DFT results

Within DFT-r2SCAN, N at the Σ13 (431)[-111] symmetric tilt grain boundary in fcc Cu (one solute atom per 0.98 nm²) (remark: this method missed its lab check) is found to have a segregation energy from an interstitial site in bulk Cu (negative if bound) (most stable site) of -0.76 eV.